crystal	symmetry	system	method	remark	result
TiRuAl2	F-43m	+2.25% biaxial strain in the (111) plane	LDA	doubtful: the gap is so narrow that the bands may be inverted	hole mass (harmonic mean over directions) 0.676 m_e
V3C2	Cmcm	-	PBEsol	-	calculated band gap 0.00 eV